First-principles data

We ran HSE06 on a vacancy of C next to interstitial H in 4H-SiC (P63mc) (on the quasi-cubic site of C, net spin 0 μB at charge +1 and 1 μB at charge 0) (remark: such barriers missed their lab check, and real ones can be far lower) and found that its Marcus capture barrier (electron capture at charge +1) is 0.32 eV, its classical capture barrier from the configuration-coordinate curves (hole capture at charge 0) is 1.53 eV and its Marcus capture barrier (hole capture at charge 0) is 1.35 eV.